First-principles data

Rh adatom on the Al-terminated (210) surface of CsCl-type RhAl, unreconstructed surface, lowest-energy termination; r²SCAN (remark: not checked against measurements; a lower path may exist; uses lower magnetic states in which it wasn't relaxed); Vineyard attempt frequency across [001] 26 THz; magnitude of the imaginary phonon frequency at the diffusion saddle point, across [001] 1.9 THz